Simulation summary

With DFT-LDA, we obtain for ZnSiN2 [P3m1] (remark: doubtful) a mean clamped-ion dielectric constant of 5.671 and a long-wavelength index of refraction (isotropic average) of 2.381. In the lab, ZnSiN2 (Pna21) shows a refractive index of 2.179 (film, at 676.4 nm, in the basal plane, TE min guided mode, assumed to be n_x).
With DFT (PBEsol), we obtain for AuRhGe₂ [Pmn2₁] an atomic volume of 16.4 Å³ per atom.
Calculations on ordered Ga₀.₅Al₀.₅ [Pm3̄m] with PBE+D3(BJ) yield a theoretical VBM–CBM gap of 0.00 eV.
With r2SCAN meta-GGA, we obtain for gamma-Fe (remark: not the ground state) a total magnetic moment per atom of 2.79 Bohr magnetons per atom. In experiments on Fe (fcc, Fm-3m), the saturation moment per atom is 2.5 μB (film, metastable fcc, epitaxial, high-spin, lattice constant 3.65 A).
Calculations on Ni₂PtFe [Cmmm] with LAK yield a density of states within about 0.2 eV of the Fermi energy of 0.573 states/eV per atom, a ⟨vF⟩ of 4.297 10⁵ m/s, a degree of spin polarisation around EF of -55.03 % and a largest local magnetic moment (spin contribution) of 3.219 μB.
With EAM (force field), we obtain for PdCo₅ [P3̄m1] (-2.4% strain applied along the [11̄00] axis) a strain energy per atom of 3.145 meV per atom and a uniaxial stress (tension positive) of -3.468 GPa.
With DFT-LDA, we obtain for NbTi₅ [Pmmm] a density of states within about 0.2 eV of the Fermi energy of 1.757 states/eV per atom.
Calculations on AlCo [R3̄m] with DFT (PBEsol) yield a lattice parameter along the a axis of 2.682 Å, a lattice parameter c of 11.51 Å, a ρ_calc of 5.970 g/cc, an average nearest-neighbour interatomic distance of 2.465 Å, a shortest Al–neighbor distance in the first coordination shell of 2.465 Å and a longest center-to-vertex distance in the Al coordination polyhedron of 2.682 Å. As measured, AlCo (B2, Pm-3m) has a density of 6.14 g/cm³ (from lattice parameters).
Calculations on Cr₂IrO₆ [P4₂/mnm] with PBE+U yield an enthalpy of formation of -1.83 eV atom⁻¹.
With r2SCAN meta-GGA, we obtain for B1 AgCl a theoretical VBM–CBM gap of 1.40 eV. Experiment gives it a band gap of 3.2 eV (rock-salt, 300 K, indirect).
Calculations on NaCa2Ta3O10 [P4/mmm] with PW91 yield an effective mass of electrons of 0.43 m_e.
With DFT (PBEsol), we obtain for Al₂Ga₄P₅As [Pmm2] (under uniaxial strain of -1.5% in the [010] direction, other dimensions fixed) an effective mass of electrons of 0.36 m_e.
Calculations on pyrite-type RuS₂ (9 GPa) with GLLB-SC (remark: doubtful) yield a harmonic average of the effective mass of holes over crystal directions of 1.052 m_e.
Calculations on a 2D form of PbS with HSE06@PBE yield a VBM depth below vacuum of 4.70 eV.
Calculations on ordered Sc₀.₅In₀.₅N [P4/mmm] with PW91 yield an atomic volume of 12.2 Å³ per atom.
With PBE+D3(BJ), we obtain for W3MoSe12 [P4] (at 2 GPa) (remark: doubtful: the gap is so narrow that the bands may be inverted) an effective mass of electrons of 0.35 m_e.